the aqueous-phase reaction between CH3C(O)OOH and Ge(GeH3)2(OGeH3)2 forming CH3COOH and Ge(GeH3)(OGeH3)3 (undissociated molecules at 1 mol/L in pure water, no explicit solvent) was studied in ωB97M-V/SMD//B3LYP-D4 (remark: checked against only a few measurements), where its Gibbs energy of reaction at 25 °C equals -382.6 kJ/mol and its electronic energy of reaction equals -392.4 kJ/mol.
Within DLPNO-CCSD(T)/CBS//B3LYP-D4 plus ωB97M-V/SMD solvation, the solution reaction HF + Hf(OH)3(OHfF2(OH)) → HfF3(OH) + Hf(OH)4 (solvent: water) (undissociated molecules at 1 mol/L in pure water, no explicit solvent) (remark: checked against only a few measurements; the continuum hydrates HF too weakly) is found to have a Gibbs energy of reaction at 25 °C of -34.7 kJ/mol.
Within r²SCAN-D4/SMD//B3LYP-D4, the aqueous-phase reaction between CH3C(O)OOH and SiF3(CH2SiH3) forming CH3COOH and SiF3(OCH2SiH3) (undissociated molecules at 1 mol/L in pure water, no explicit solvent) (remark: checked against only a few measurements) is found to have a Gibbs energy of reaction at 25 °C of -280.8 kJ/mol.
the aqueous-phase reaction between SiH2(NH2)(SiH3) and H2O forming SiH2(OH)(NH2) and SiH4 (undissociated molecules at 1 mol/L in pure water, no explicit solvent) was studied in LC-ωPBE-D3(BJ)/SMD//B3LYP-D4 (remark: checked against only a few measurements), where its Gibbs energy of reaction at 25 °C equals -102.4 kJ/mol.
Within ωB97M-V/C-PCM//B3LYP-D4, the solution reaction H2O + Zr(OH)3(OZrF2(OH)) → ZrF2(OH)2 + Zr(OH)4 (solvent: water) (undissociated molecules at 1 mol/L in pure water, no explicit solvent) (remark: checked against only a few measurements) is found to have a Gibbs energy of reaction at 25 °C of -4.8 kJ/mol.
the aqueous-phase reaction between HCl and Ti(OH)3(NHTiF3) forming TiF3Cl and Ti(OH)3(NH2) (undissociated molecules at 1 mol/L in pure water, no explicit solvent) was studied in ωB97M-V/C-PCM//B3LYP-D4 (remark: checked against only a few measurements), where its Gibbs energy of reaction at 25 °C equals -72.1 kJ/mol.
the aqueous reaction CH3C(O)OOH + SiF2(OH)(CH3) → CH3COOH + SiF2(OH)(OCH3) (undissociated molecules at 1 mol/L in pure water, no explicit solvent) was studied in r²SCAN-D4/SMD//B3LYP-D4 (remark: checked against only a few measurements), where its Gibbs energy of reaction at 25 °C equals -306.1 kJ/mol.
Within LC-ωPBE-D3(BJ)/SMD//B3LYP-D4, the aqueous-phase reaction between SiF3(NHSiF3) and H2O forming SiF3(NH2) and SiF3(OH) (undissociated molecules at 1 mol/L in pure water, no explicit solvent) (remark: checked against only a few measurements) is found to have a Gibbs energy of reaction at 25 °C of -50.1 kJ/mol.
Within ωB97M-V/SMD//B3LYP-D4, the aqueous-phase reaction between HBr and Cd(OH)(TeH)(H2O)2 forming CdBr(OH)(H2O)2 and TeH2 (undissociated molecules at 1 mol/L in pure water, no explicit solvent) (remark: checked against only a few measurements) is found to have a Gibbs energy of reaction at 25 °C of -34.5 kJ/mol and an electronic energy of reaction of -32.8 kJ/mol.